Simulation summary

The reaction Si2H6(g) → SiH3* + SiH3* (dissociative adsorption) at the two atoms of one dimer (bare Si and bare Si) on H-passivated Si0.75Ge0.25(001)-2×1, except at the reaction site, pseudomorphic to Si with −1.0% in-plane strain (surface cell area 2.36 nm²) was studied in transition-state theory on r2SCAN+rVV10 (remark: this method missed its lab check on barriers; one random arrangement of the alloy), where its log10 r (r in s⁻¹ per free site), from the gas phase at 1 Torr and 400 °C equals 1.1, its log10 r (r in s⁻¹ per free site), from the gas phase at 1 Torr and 600 °C equals 1.4, its log10 r (r in s⁻¹ per free site), from the gas phase at 1 Torr and 800 °C equals 1.6, its log10 r (r in s⁻¹ per free site), from the gas phase at 1 Torr and 1000 °C equals 1.8, its log10(k/s⁻¹) from the adsorbed state at 400 °C equals 9.0 and its log10(k/s⁻¹) from the adsorbed state at 600 °C equals 9.9.